Simulation summary

Calculations on methylsilane adsorbed on methylated amorphous SiO$_{2}$ as a model for SiOCH, with 2.8 Si–CH$_{3}$ nm⁻² and 1.4 OH nm⁻² (cell footprint 1.45 nm²) with rev-vdW-DF2//r2SCAN+rVV10 (remark: not checked against measurements; one patch of a glass that a learned potential made; the slab may have a lower form) yield a molecular adsorption energy (negative if bound) of -0.42 eV.
Calculations on HfCl4 adsorbed on a full inhibitor layer of acetic acid (bound by AcOH → C2H3O2* + ½ H2; 5.6 per nm²) on bare TiN(100) (1.78 nm² cell) with optB88-vdW//r2SCAN+rVV10 (remark: not checked against measurements) yield a molecular adsorption energy (negative if bound) of -0.49 eV.
With rev-vdW-DF2//r2SCAN+rVV10, we obtain for tetrakis(dimethylamido)hafnium adsorbed on a full inhibitor layer of hexafluoroacetylacetone (enol) (bound by Hhfac + NH2* → C5HO2F6* + NH3; 1.7 per nm²), less one molecule per cell, on a-Si$_{3}$N$_{4}$ slab terminated by NH$_{2}$ (4.3 nm⁻²) and NH (4.3 nm⁻²) (cell footprint 1.16 nm²) (remark: not checked against measurements; one patch of a glass that a learned potential made; the slab has a lower form) a molecular adsorption energy (negative if bound) of -0.90 eV.
With ωB97M-V//r2SCAN+rVV10, we obtain for Mo(CO)6 adsorbed on a full inhibitor layer of 1,3-dimethylimidazol-2-ylidene (bound by IMe → IMe*; 0.9 per nm²) on amorphous Al$_{2}$O$_{3}$ with 7.2 OH/nm² (cell footprint 1.11 nm²) (remark: not checked against measurements; one patch of a glass that a learned potential made; the slab has a lower form) a molecular adsorption energy (negative if bound) of -0.90 eV.